Calculated properties

Q: What does r²SCAN (VASP) give for H interstitial at the (111) ISF in Ru (No. 225)?
A: The net atomic charge of H from Bader analysis, lowest-energy site in the fault is -0.2 e, the d_min(H–Ru) at the minimum-energy site in the fault is 1.903 Å, the net atomic charge of H from Bader analysis, far from the fault is -0.2 e, the smallest hydrogen–ruthenium separation well away from the fault is 1.941 Å and the relaxation volume far from the fault is 2.2 Å^3.